Calculated properties

compound & symmetry & case & theory & remark & result \\
\hline
PdAg2GaF6 & P-1 & - & PBEsol & - & formation energy per atom -1.5 eV/atom \\
TiPd8 & I4/mmm & (001) surface, 5.8 Å film & PBEsol & - & workfunction 4.9 eV \\
IrV$_2$Ti & F$\bar{4}$3m & point defect Vac$_{Ir}^{0}$, 32-site supercell & r2SCAN & doubtful: the cells may be in different spin or electronic states, so their differences needn't come from the stated change & N(E) within ~0.4 eV of E$_F$ 0.662 states/eV per atom; total magnetic moment per cell 9.286 μB \\
Ag$_2$CaC$_2$O$_6$ & R$\bar{3}$ & point defect Pb$_{Ag}$, sublattice concentration 1/8 & mBJ & - & total magnetic moment per cell 1 μB; largest atomic spin magnetic moment 0.148 μB \\